## W2ReS6 (space group Cm), sheet, 1 layer
rev-vdW-DF2 results
energy of cleavage: 0.4 J/m2

## PbOsO<sub>3</sub> (space group I4<sub>1</sub>/amd), V<sub>Os</sub><sup>0</sup> center, 40-atom cell
r2SCAN meta-GGA results
mean outward relaxation of the nearest neighbours around the defect: 0.214 Å
maximum host-atom displacement Δr<sub>max</sub>: 0.271 Å

## S (space group P3<sub>2</sub>), Li<sub>S</sub> center (site 2 of 2), 1 in 27
mTASK results
total spin moment per cell: 0.996 μB
largest single-site spin moment (m<sub>max</sub>): 0.239 μB

## PdAuSn (110) surface (space group I4mm), 7.5 Å film
r2SCAN+SOC results
DOS within ~0.2 eV of E<sub>F</sub>: 0.413 states/eV per atom

## NbCo<sub>3</sub>, slab model of the (0001) surface, about 14 Å thick, with Rh for the outermost Co
r2SCAN meta-GGA results
DOS within ~0.2 eV of E<sub>F</sub>: 1.057 states/eV per atom

## ZrCoGe (space group P4/nmm), (100) surface, 9.5 Å film
DFT (PBEsol) results
DOS within ~0.2 eV of E<sub>F</sub>: 0.707 states/eV per atom

## cinnabar-type HgSe, Ge<sub>Hg</sub> center, 1 in 12
r2SCAN50 results
computed largest gap near E<sub>F</sub>: 2.776 eV
computed HOMO-LUMO energy gap ΔE<sub>HL</sub>: 2.776 eV
observed: undoped HgSe (F-43m): band gap 0.0 eV (zero-gap material)

## Y3Au2Zn3 (space group Cmcm), (010) surface, 10.3 Å film
r2SCAN+SOC results
work function Φ: 3.1 eV

## BaSrLa<sub>2</sub>N<sub>2</sub>Se<sub>2</sub> (space group Pc)
HSE06 hybrid DFT results
remark: doubtful: it includes the strain energy of another functional's geometry
ΔH<sub>mix</sub> relative to BaLaNSe (Pca21) and SrLaNSe (Pca21): 8.470 meV atom⁻¹

## In<sub>3</sub>Te<sub>4</sub> (space group R-3m), Pb<sub>In</sub> center (site 1 of 2), 1 in 12
rVV10 results
DOS within ~0.4 eV of E<sub>F</sub>: 0.325 states/eV per atom

## Mg<sub>2</sub>RuGa (space group P6<sub>3</sub>/mmc)
DFT (PBEsol) results
elastic stiffness coefficient c<sub>33</sub>: 111.2 GPa
elastic stiffness coefficient c<sub>44</sub>: 41.79 GPa
VRH Poisson's ratio: 0.318
polycrystalline longitudinal elastic wave velocity v<sub>l</sub>: 5.213 km/s
polycrystalline transverse sound velocity: 2.696 km/s
Θ<sub>D</sub> (elastic): 347.3 K

## BaAgTeF (space group P4/nmm), Zn substituting for Ag, 1 in 8
vdW-DF3-opt2 results
remark: doubtful: it includes the strain energy of another functional's geometry
substitutional energy: 1.0 eV

## ScPdIn<sub>2</sub> (space group C2/m), Sn<sub>In</sub> center (12-fold site), 1 in 16
SOGGA results
DOS within ~0.4 eV of E<sub>F</sub>: 0.572 states/eV per atom

## Pd<sub>2</sub>In (space group C2/m), B<sub>i</sub><sup>0</sup> center, 36-atom cell, Pd-rich
HSE06 hybrid DFT results
remark: doubtful: it includes the strain energy of another functional's geometry
ΔE<sub>f</sub>: 1.0 eV

## Mo<sub>2</sub>VSe<sub>6</sub> (space group Cm), Vac<sub>Mo</sub><sup>0</sup> center (site 2 of 2), 27-atom cell
r2SCAN+rVV10 results
mean outward relaxation of the nearest neighbours around the defect: -0.114 Å
maximum host-atom displacement Δr<sub>max</sub>: 0.450 Å

## Sc<sub>2</sub>Zn<sub>2</sub>O<sub>5</sub> (10-10) surface (space group P-3m1), 8.3 Å film
SevenNet-l3i5 (machine-learned potential) results
E<sub>surf</sub>: 1.1 J/m2